Simulation summary

At the LAK on r2SCAN geometries level, an O atom (bonded to 1 In and 2 Ga; 2.56 Å from the defect) at an O vacancy (charge 0; the missing O was bonded to 1 In and 2 Ga; nearest metals Ga at 1.3 Å, Ga at 1.4 Å, In at 2.6 Å, Ga at 3.3 Å and In at 3.7 Å) in a-InGaO (In:Ga = 1:5) (remark: such values missed their lab check; a learned potential made the glass) shows a ¹⁷O quadrupole coupling C_Q (eQV_zz/h) of 5.42 MHz. At the r2SCAN molecular dynamics level, the recoil ejection of Al from the surface of bare Al(100) (kick along the outward normal to the Al atom, which has 12 Al-Al bonds to the surface and lies 2.03 Å below the highest atom, 1.27 nm² cell at 0 K, one trajectory after a recoil of 12.36 eV) shows an upward displacement of the Al atom at 51.96 fs of 3.58 Å, an upward displacement of the Al atom at 60.12 fs of 4.02 Å, an upward displacement of the Al atom at 70.64 fs of 4.56 Å, an upward displacement of the Al atom at 80.14 fs of 5.01 Å, an upward displacement of the Al atom at 92.55 fs of 5.54 Å and an upward displacement of the Al atom at 106.24 fs of 6.08 Å. According to optB88-vdW//rev-vdW-DF2, SiH2Cl2* → SiHCl2* + H* on Si-terminated C54-TiSi2(111) with 5.9 I/nm² preadsorbed (1.36 nm² cell) (remark: not checked against measurements; the surface itself rearranges; the layer rearranges into a lower form than its reference; an adsorbed state may be short-lived; the layer has a lower arrangement that the search missed) has a ΔE of reaction with adsorbates at infinite separation of 0.34 eV. According to r2SCAN, rutile GeO2 (P42/mnm) with a 6.25% Ti fraction on the Ge sublattice (2.2×10²¹ cm⁻³) (periodic array of neutral dopants, at the undoped r2SCAN lattice, no spin-orbit coupling) (remark: not checked against measurements) has a root-mean-square matrix element for electron scattering by dopants, multiplied by the cell volume, at wavevector transfer 0.90 Å⁻¹ and 1.89 eV from the band edge of 40 eV Å³. At the r2SCAN+rVV10//rev-vdW-DF2 level, the splitting of surface-bound Si2H6 into surface-bound SiH3SiH2 and H on the Co/Si-terminated (100) face of CoSi already carrying 3.4 CO adsorbates per square nanometer (1.17 nm² cell) (remark: the same calculation in rev-vdW-DF2 missed its lab check on clean surfaces' barriers; it may split as it lands; no saddle was found on the path; the slab's lower magnetic state isn't used; the top lies below the separated reactants or products) shows a proposed-path barrier height above the adsorbed initial state of -0.10 eV. At the optB88-vdW//rev-vdW-DF2 level, Si3H8* → SiH3SiHSiH3* + H* on Si-terminated tetragonal WSi2(112) with 9.6 preadsorbed Si atoms/nm² (1.24 nm² cell) (remark: not checked against measurements; the surface itself rearranges) shows a ΔE of reaction with adsorbates at infinite separation of -0.63 eV. At the r2SCAN level, P_In defect near the interface between Al2O3 and In-terminated InP(001) (0.9 Å into the InP from interface 1, the upper cation-terminated (001) face of InP against Al2O3, at a site bonded to 2 O + 2 P) (remark: one site in one model; includes a wider rearrangement of the stack; a charge may be bound only by the small cell; the same calculation in HSE06 missed its lab check) shows a Hubbard U of the defect level, U_eff, with q = +1 as the middle charge state of -0.60 eV. At the HSE06 on r2SCAN geometries level, an In atom (bonded to 6 O at 2.14 to 2.45 Å) in amorphous oxide with a metal composition of In:Ga:Zn = 2:3:1 (defect-free, quenched sample 8) (remark: such values missed their lab check, which had only other elements; a learned potential made the glass) shows a quadrupole coupling constant C_Q of ¹¹⁵In of 220 MHz. At the r2SCAN level, cleavage through a sheet of Re on Ta sites in the (10-10) plane of TaN (P-6m2) (WC-type structure, 2.95 Re per nm² or 1 per 4 primitive cells of the plane, neutral cell, cut between atomic planes 1.70 Å apart, with N outermost on one side and Ta on the other) (remark: r2SCAN probably overstates the clean faces' magnetism) shows an unrelaxed E_sep (opening δ = 2.2 Å) of 5.473 J/m2 and an ideal work of separation (rigid, fully separated) of 5.703 J/m2. According to PBE0-D3(BJ) on r2SCAN+rVV10 geometries, the reaction P=O + H2 → P(H)-OH of one molecule with one P=O bond in BPSG oxide with atomic ratios B/Si = 3/14 and P/Si = 2/14 (simulation cell Si28B6P4O75) (at one 1.45 Å bond picked for a low product, with the attacked P bonded to 4 O, and the double bond's O to 1 P) (remark: the same calculation in r2SCAN+rVV10 missed its lab check on reaction energies; the glass is a bond-switching model) has a ΔEr with respect to the isolated gas molecule and the empty glass host (exothermic if < 0) of 0.23 eV. According to PBEsol ΔSCF on r2SCAN+rVV10 geometries, a Cl atom (bonded to 3 Ta of the surface; one of 2 alike) of reacted BCl3 (split into BCl (on Ta) and 2 × Cl (on Ta)) on pristine Ta(110) (coverage 0.81 per nm²) (remark: not checked against measurements; other products may be lower) has a BE(Cl 2p3/2) + Φ(adsorbate-free surface) − BE(Cl 2p3/2, Cl bonded to B in BCl3 gas) of -2.32 eV. At the r2SCAN+rVV10 level, the band of the bend of OH bonded to Ga and Ti (the lower in wavenumber of 2 such; one mode per cell) at the reacting site after the step O-H* + TiCl4 → O-TiCl3* + HCl on amorphous InGaZnO4 surface model (OH coverage = 6.9 nm⁻²) (1.2 nm² cell) (remark: not checked against measurements; one small patch, and a learned potential made the glass; the product may have lower forms) shows an infrared intensity I⊥ (per cell, field perpendicular to the surface plane) of 9.9 km/mol. According to rev-vdW-DF2, O3 adsorbed on the (10-15) face of ruthenium with an existing adlayer of 1.8 EtCp/nm² (1.69 nm² cell) (remark: this method missed its lab check on clean surfaces; includes a transfer of charge that depends on the cell, and is probably overstated; an adsorbed state may be short-lived; only a state on top of the layer, and a chemisorbed one may have been missed; it may split as it lands) has an adsorption energy E_ads (negative = bound) of -1.04 eV. At the r2SCAN+rVV10 level, a shorted capacitor of wurtzite Al0.67Sc0.33N (0001) on Pt(111) and under Ti(0001) (8 cation planes thick, ordered alloy with zigzag chains of the rarer cation, fcc Pt and hcp Ti strained to fit the film, single domain, polarized away from the top interface, planes counted from the interface that the polarization points away from) (remark: not checked against measurements; an electrode reconstructed; an interface reacted) shows a polar cation–anion off-centring along the film normal in cation layer 1 of 2.45 Å, a polar cation–anion off-centring along the film normal in cation layer 2 of 0.53 Å, a polar cation–anion off-centring along the film normal in cation layer 3 of 0.55 Å, a polar cation–anion off-centring along the film normal in cation layer 4 of 0.54 Å, a polar cation–anion off-centring along the film normal in cation layer 5 of 0.54 Å and a polar cation–anion off-centring along the film normal in cation layer 6 of 0.54 Å. According to detailed balance with unit sticking on rev-vdW-DF2, CH3C(CH2)CH3 adsorbed on Al/Cu-terminated θ-CuAl2(101) (remark: this method missed its lab check on binding energies) has a log₁₀ of the desorption rate coefficient in s⁻¹ at 200 °C of 11.3, a log₁₀ of the desorption rate coefficient in s⁻¹ at 300 °C of 12.0 and a log₁₀ of the desorption rate coefficient in s⁻¹ at 400 °C of 12.4. According to r2SCAN+rVV10, the reaction GeH4(g) → GeH3* + H* (dissociative adsorption; GeH3 goes to the In atom and H to the N atom) at two bonded surface atoms (bare In and bare N) on clean InN(10-10) (1.61 nm² cell) (remark: the saddle may be that of another motion) has a ZPVE correction to the energy barrier, referenced to an intermediate of -0.02 eV and a ΔZPE of the transition state relative to the separated reactants of -0.05 eV. At the HSE06 on r2SCAN+rVV10 geometries level, polar orthorhombic (Pca21) Hf0.25Zr0.75O2 with Mg on 3.12% of the cation sites and compensating vacancies on 1.56% of the O sites (stress-free, one quasi-random Zr24Hf7MgO63 cell, lowest unconstrained path found for polarization reversal in 32 formula units) (remark: not checked against measurements; its saddle is one of uniform reversal) shows a polarisation switching barrier of 35.0 meV per formula unit. At the PBEsol on HSE06 geometries level, substitutional osmium on the hafnium site in baddeleyite-type hafnium dioxide (charge -1, spin 1/2, about C1 symmetry, nucleus: O with 3 Hf at 2.07 to 2.12 Å, 2.69 Å from the atom with the most spin) shows a ¹⁷O hyperfine coupling (Axx + Ayy + Azz)/3 of -33.2 MHz, a uniaxial hyperfine constant b of the oxygen-17 nucleus (A∥ = a + 2b) of -8.32 MHz, an electric quadrupole interaction constant eQV_zz/h of O-17 of 0.98 MHz and a net spin within the atom's Voronoi cell of 0.062 electrons. According to r2SCAN, Au on N's site in Ta4N5 (I4/m) (the lowest of the inequivalent sites) has a partial charge on gold from Bader analysis of -0.54 e, an atomic magnetic moment of gold of 0 μB, an Ω_rel of 9.4 Å^3, a d_min(Au-N) of 2.44 Å and a d_min(Au-Ta) of 2.61 Å. At the DD-PBE0 on HSE06 geometries level, interstitial Ni in α-Al2O3 (R-3c) (charge +1, spin 1/2, about Ci symmetry, nucleus: Al with 6 O at 1.84 to 1.97 Å, 3.67 Å from the atom with the most spin, mean of 2 alike) (remark: the isotropic part lacks core polarization) shows an isotropic hyperfine parameter a for ²⁷Al of 2.76 MHz and a ²⁷Al anisotropic hyperfine constant b (A∥ = a + 2b) of 0.57 MHz. According to r2SCAN+rVV10, a capacitor at V = 0 (film: wurtzite AlN (0001), both electrodes: IrO2 (101) with O termination) (8 cation planes thick, rutile IrO2 strained to fit the film, single domain, polarized from bottom to top, with one N vacancy in the outermost layer at the bottom interface, one per 50 Å², neutral cell, planes counted from the interface that the polarization points away from) (remark: not checked against measurements; an electrode reconstructed) has a band shift due to the defect at cation plane 7, relative to EF of -0.08 eV and a band shift due to the defect at cation plane 8, relative to EF of -0.04 eV. At the r2SCAN level, an O atom (bonded to 2 In and 2 Zn; 2.79 Å from the defect) at an O vacancy holding one H (charge -1; as H on metal; the missing O was bonded to 2 In, 1 Ga and 1 Zn; nearest metals In at 2.0 Å, In at 2.2 Å, Zn at 2.5 Å, Ga at 3.0 Å and Zn at 3.1 Å) in amorphous oxide with a metal composition of In:Ga:Zn = 2:1:3 (remark: not checked against measurements; a learned potential made the glass; metals trap two of the electrons, and in HSE06 such forms are almost never as stable as charge +1; without the cell's charged background, about 0.2 eV higher per unit of positive charge; with the core hole its sign may differ) shows an initial-state ΔBE(O 1s) vs. the O mean in the defect-free film of 0.14 eV and an initial-state chemical shift of the O 1s XPS binding energy from the same atom's defect-free value of -0.01 eV. At the r2SCAN level, Au on Zr's site in monoclinic ZrO2 (P21/c) (charge -1) (remark: such values missed their lab check, which had only other elements) shows a Zr 3d initial-state CLS (binding-energy scale, perfect-crystal reference) of one atom at a distance of 3.0 Å from the defect centre of 0.00 eV, a Zr 3d initial-state CLS (binding-energy scale, perfect-crystal reference) of one atom at a distance of 3.2 Å from the defect centre of -0.06 eV, an initial-state chemical shift of the zirconium 3d binding energy, referenced to the perfect host, for the atom with the 3rd highest value among 3 distinct kinds located 3.6 Å from the centre of the defect of -0.35 eV, an initial-state ΔEB(Zr 3d) w.r.t. perfect crystal (one atom at r = 3.6 Å from defect center, 2nd highest value of 3 site types at this r) of -0.28 eV, an initial-state Zr 3d core-level binding-energy shift relative to the perfect crystal (single atom 3.6 Å from the defect center, highest value among 3 inequivalent sites at that distance) of -0.15 eV and a Zr 3d initial-state CLS (binding-energy scale, perfect-crystal reference) of one atom at a distance of 3.7 Å from the defect centre of -0.23 eV. At the r2SCAN ΔSCF on HSE06 geometries level, an In atom (bonded to 4 O at 2.12 to 2.16 Å and 1 S at 2.48 Å; bonded to the added S; 0.8 Å into the amorphous InGaZnO4 from the interface) at an O vacancy with added S (charge 0; 1.5 Å into the amorphous InGaZnO4 from the interface) in a stack of bilayer of a-SiO2 on top of a-InGaZnO4 (remark: atoms' shifts narrowly missed their lab check; one small model of the interface) shows an In 3d chemical shift relative to the same atom in the absence of the defect of 0.08 eV. According to ωB97M-V/C-PCM//B3LYP-D4 with no outer waters and a literature proton hydration energy, the one-electron reduction of aqueous [CeF4(H2O)4] to [CeF4(H2O)3]⁻ and H2O (remark: the same calculation in ωB97M-V/SMD missed its lab check) has an E°_red (vs. SHE) of 0.46 V. According to DD-PBE0 on r2SCAN geometries, amorphous SiBCN with 8% H and one added Ir atom (Fermi level at mid-gap) (remark: not checked against measurements; the glass is a bond-switching model; no lower charge was tried; the guest binds to a flaw of the glass in some cells) has a thermodynamically stable charge state of -1 e. According to binary-encounter-Bethe (BEB) theory on G0W0 levels//ωB97X-D3(BJ), gaseous BH(tBu)2 (name: bis(tert-butyl)borane) (remark: not checked against measurements) has a ⟨σ_ion v⟩ for Maxwellian electrons at kT_e = 2 eV of 4.5e-16 m³/s, a ⟨σ_ion v⟩ for Maxwellian electrons at kT_e = 3 eV of 4.3e-15 m³/s, a ⟨σ_ion v⟩ for Maxwellian electrons at kT_e = 5 eV of 3.2e-14 m³/s and a ⟨σ_ion v⟩ for Maxwellian electrons at kT_e = 10 eV of 1.8e-13 m³/s. According to HSE06, the complex formed by substitutional magnesium on the hafnium site and an oxygen-site vacancy in HZO (Pc) (on the O site with 2 Hf + 1 Zr neighbours at a mean 2.11 Å, net spin 1 μB at charge -1 and 0 μB at charge -2, in a metastable form at charge -2) (remark: such energies were too low in their lab check) has a Franck-Condon photoionization energy for electron release from charge -2 of 1.80 eV. At the RPBE//rev-vdW-DF2 level, IrO/Ir(100) (remark: the same calculation in rev-vdW-DF2 missed its lab check) shows a formation energy, ΔE_form, using solid Ir, H2O gas and H2 gas as references of 0.21 eV. According to r2SCAN+rVV10 with HSE06 band edges + a polaron self-interaction correction, Ce on Bi's site in rhombohedral Bi2Se3 (R-3m) (remark: this method missed its lab check on levels) has a ZPL (h⁺ capture at q = 0) of 0.15 eV, a Franck-Condon shift dFC for capture of a hole by a center of charge 0 of 0.18 eV, an average phonon energy for hole capture in charge state 0 of 19 meV, a lower bound to the Huang-Rhys S factor for hole capture at a centre in charge state 0 of 9.7 and a classical nonradiative hole-trapping barrier (defect charge 0 before capture) of 0.00 eV. At the PBEsol on r2SCAN+rVV10 geometries level, the W/o-ZrO2/W stack in short circuit ((001)-oriented Pca2_1 film, (110)-oriented metal) (8 cation planes thick, bcc W strained to fit the film, abrupt single-domain model, polarization counted from cubic fluorite, with 1/2 O removed and 1/2 N added for each outermost cation at its top interface, polarized toward the top interface) (remark: not checked against measurements) shows an out-of-plane electric field in the film (negative when opposite to the polarization) of -0.9 MV/cm. According to LAK on r2SCAN geometries, a Zn atom (bonded to 4 O; to 5 O without the defect; 2.65 Å from the defect) at interstitial H (charge -1; as a hydroxyl; nearest metals Zn at 2.5 Å, Zn at 2.6 Å, Zn at 2.7 Å, Zn at 2.7 Å and Zn at 2.8 Å) in amorphous In-Zn oxide (In:Zn = 1:3) (remark: such values missed their lab check; a learned potential made the glass; it may ionize in a larger cell; metals trap two of the electrons, and in HSE06 such forms are almost never as stable as charge +1; includes a lasting rearrangement of the glass) has a ⁶⁷Zn C_Q of 19.5 MHz.